Computed values

We ran r2SCAN meta-GGA on Ca$_3$Rh$_2$Pt$_2$Ge$_4$ (Immm, orthorhombic) and found that its field gradient Vzz (Pt) is 33.0 ×10²¹ V/m² and its field gradient's asymmetry (Pt) is 0.08.

We ran r2SCAN meta-GGA on CoIrSe$_6$ (P-1, triclinic) and found that its field gradient Vzz (Ir) is 8.50 ×10²¹ V/m², its field gradient's asymmetry (Ir) is 0.72, its quadrupole coupling size (Ir) is 168 MHz and its highest NQR line (Ir) is 90.8 MHz.

When H$_\text{i}$ in Rb$_2$Pd$_3$Se$_4$ (Fddd, orthorhombic) is calculated with DD-RSH-CAM, the transition level above valence band (+1/0) is 1.23 eV and the transition level below conduction band (+1/0) is 0.83 eV.

When MgFe$_2$Pd$_8$ (C2/m, monoclinic) is calculated with r2SCAN + spin-orbit coupling, the orbital moments (spins along b, Fe) is 0.055 μB and the orbital moments (spins along [0.48 0 1], Fe) is 0.061 μB.

We ran r2SCAN+rVV10 on Cs2HgF (C2/m) and found that its field gradient Vzz (Hg) is 15.0 ×10²¹ V/m², its field gradient's asymmetry (Hg) is 0.65, its quadrupole coupling size (Hg) is 140 MHz and its highest NQR line (Hg) is 75.0 MHz.

When the 197Au Mössbauer effect in Mg$_5$Au$_3$Sn (P6$_3$/mcm, hexagonal) is calculated with r2SCAN meta-GGA, the quadrupole splitting (Au) is -1.24 mm/s, the field gradient Vzz (Au) is -11.5 ×10²¹ V/m² and the field gradient's asymmetry (Au) is 0.33.

When Ca$_5$P$_3$ (I4/mcm, tetragonal) is calculated with r2SCAN+rVV10, the electrons per atom (filled shells, P 3p) is 4.9 and the band centre from the valence band top (filled shells, P 3p) is -2.10 eV.

We ran r2SCAN + spin-orbit coupling on Zr2TiIn (C2/m) and found that its orbital moments (spins along b, Ti) is -0.034 μB, its orbital moments (spins along b, In) is 0.002 μB, its orbital moments (spins along [1 0 0.03], Zr) is -0.003 μB, its orbital moments (spins along [1 0 0.03], Ti) is -0.030 μB and its orbital moments (spins along [1 0 0.03], In) is 0.000 μB.

We ran r2SCAN meta-GGA on uranyl chloride (UO$_2$Cl$_2$) (Pnma, orthorhombic) (300 K) and found that its four phonon percent of heat carrying phonons scattering is 13 and its tunnelling percent of conductivity is 8.

When tungsten diselenide (WSe$_2$) (P-6m2, hexagonal) is calculated with r2SCAN + spin-orbit coupling (remark: The undoped crystal's own electrons and holes change the coefficient by 10 μV/K or more up to 10¹⁸ per cm³ at 900 K, and the second set's often at heavier doping and lower temperature too. Those values hang on the gap, and on giving electrons and holes the same relaxation time. r2SCAN usually makes a gap too narrow. HSE06 gives these bands a gap of 1.42 eV), the undoped conductivity over relaxation time (c, 600 K) is 0.00010 ×10¹⁸ per Ω m s.

When W$_5$Sb$_4$ (I4/m, tetragonal) is calculated with r2SCAN meta-GGA, the bulk modulus is 92 GPa.

When Rb$_3$Ag$_2$CuCl$_8$ (C2/m, monoclinic) is calculated with r2SCAN+U+rVV10, the electrons per atom (filled shells, Cl 3p) is 5.6 and the band centre from the valence band top (filled shells, Cl 3p) is -2.00 eV.

We ran r2SCAN+rVV10 on CsHgTe (Immm, orthorhombic) and found that its field gradient Vzz (Hg) is 57.8 ×10²¹ V/m² and its field gradient's asymmetry (Hg) is 0.22.

We ran r2SCAN with HSE06 band edges on Ir on Ga's site in beta-Ga2O3 (C2/m) (site 4i at 0.34 0 0.19, in the growth that favours it most) (remark: further charges may be stable) and found that its formation energy with Fermi level in mid gap is 0.45 eV.

We ran r2SCAN with HSE06 band edges on V$_\text{O}$ in BaZn$_2$(PO$_4$)$_2$ (P2$_1$/c, monoclinic) (site 4e, (x, y, z) = (0.44, 0.65, 0.62), μ limit with the lowest defect E$_{form}$) (remark: further charges may be stable) and found that its formation energy with Fermi level at valence band top (charge +2) is -3.52 eV.

We ran r2SCAN + spin-orbit coupling on Ti2Co2Ir2ZnIn (P-4m2) and found that its orbital moments (spins along c, Co) is 0.039 μB, its orbital moments (spins along c, Ir) is 0.024 μB, its orbital moments (spins along a, Co) is 0.044 μB and its orbital moments (spins along a, Ir) is 0.018 μB.

When v$_\text{N}$ in Zn$_2$VN$_3$ (Cmc2$_1$, orthorhombic) (8b (0.15, 0.18, 0.39), μ$_i$ set by the competing phases the host would decompose into) is calculated with r2SCAN with HSE06 band edges, the formation energy with Fermi level at valence band top (charge -1) is 4.13 eV.

We ran r2SCAN+rVV10 with HSE06 band edges on Gd$_\text{Pb}$ in galena (lead(II) sulfide) (in the growth environment that most promotes this defect) (remark: further charges may be stable) and found that its formation energy with Fermi level at valence band top (charge +1) is -0.55 eV and its formation energy with Fermi level at valence band top (charge 0) is 0.26 eV.

We ran r2SCAN with HSE06 band edges on Ge$_\text{Mg}$ in melilite-type Ba$_2$MgGe$_2$O$_7$ (in the growth environment that most promotes this defect) (remark: further charges may be stable) and found that its formation energy with Fermi level at valence band top (charge +2) is -6.24 eV, its formation energy with Fermi level at valence band top (charge +1) is -1.93 eV and its formation energy with Fermi level at valence band top (charge 0) is 1.33 eV.

We ran r2SCAN meta-GGA on ScCo$_2$IrB (P4/mmm, tetragonal) and found that its field gradient's asymmetry (Co) is 0.19.

When the 197Au Mössbauer effect in Pd$_{12}$Au$_6$Al (R-3, rhombohedral) is calculated with r2SCAN meta-GGA, the quadrupole splitting (Au) is -0.17 mm/s, the field gradient Vzz (Au) is -1.58 ×10²¹ V/m² and the field gradient's asymmetry (Au) is 0.09.

We ran r2SCAN meta-GGA on Sc$_6$RuRh (I4/mmm, tetragonal) and found that its Curie Weiss temperature is 428 K.

We ran r2SCAN+rVV10 on Cs4CuAuP2 (C2/m) and found that its field gradient Vzz (Au) is -61.4 ×10²¹ V/m², its field gradient's asymmetry (Au) is 0.07, its quadrupole coupling size (Au) is 812 MHz and its highest NQR line (Au) is 407 MHz.

We ran r2SCAN+U on the random-alloy phase of Ni$_{0.625}$Zn$_{0.375}$TiO$_3$ (R-3, rhombohedral) and found that its mixing energy is 0.7 meV/atom, its interaction parameter is 0.014 eV per shared site and its net spin moment is 0.00 μB/atom.

We ran HSE06 + spin-orbit coupling on TlBa$_2$SbO$_6$ (Fm-3m, cubic) and found that its undoped conductivity over relaxation time (600 K) is 0.00032 ×10¹⁸ per Ω m s.

When Rb$_2$PrNpO$_6$ (Fm-3m, cubic) is calculated with r2SCAN meta-GGA (remark: 4f levels left out), the formation energy with spin-orbit coupling is -2.826 eV/atom.

When Ca$_3$Ge$_2$ (P4/mbm, tetragonal) is calculated with r2SCAN meta-GGA, the energy above hull is 78 meV/atom, the cohesive energy is 3.46 eV/atom, the states at Fermi level is 0.40 per eV per atom, the unenhanced Sommerfeld coefficient is 4.75 mJ/(mol K²) and the density is 3.29 g/cm³.

When HgBeSe$_2$ (P-4m2, tetragonal) is calculated with r2SCAN meta-GGA, the field gradient's asymmetry (Se) is 0.03.

We ran r2SCAN+rVV10 with HSE06 band edges on V$_\text{O}$ in SbAsO$_4$ (P2$_1$/m, monoclinic) (4f (0.18, 0.56, 0.22), growth limit minimizing the defect's ΔH$_f$) (remark: further charges may be stable) and found that its formation energy with Fermi level in mid gap is 0.40 eV.

We ran r2SCAN meta-GGA on Sr$_2$YPtO$_6$ (Fm-3m, cubic) and found that its Curie temperature is 100 K, its mean field temperature is 170 K, its Curie Weiss temperature is 170 K and its magnon bandwidth is 142 meV.

When AuRu(PO4)2 (P-1) is calculated with r2SCAN shifted to the HSE06 gap, the direct absorption at 589 nm is 18 per μm.

We ran r2SCAN meta-GGA on Ir$_2$CuZn$_3$ (Cmmm, orthorhombic) and found that its field gradient Vzz (Ir) is 1.23 ×10²¹ V/m², its field gradient's asymmetry (Ir) is 0.50, its quadrupole coupling size (Ir) is 24.3 MHz and its highest NQR line (Ir) is 12.7 MHz.